First-principles data

* CoCs2Cl5F (I4mm, No. 107): PBEsol formation energy -1.4 eV/atom
* TaVSiC3 (P3m1): PET-OMat-S (machine-learned potential) minimum optical phonon frequency ω_min at the Γ point (imaginary modes negative) 81.75 cm-1
* CuAg2W (P4/mmm, No. 123): HSE06 DOS within ~0.2 eV of E_F 0.440 states/eV per atom
* Ga5As4Sb (I-4m2): PBEsol bulk modulus B 65 GPa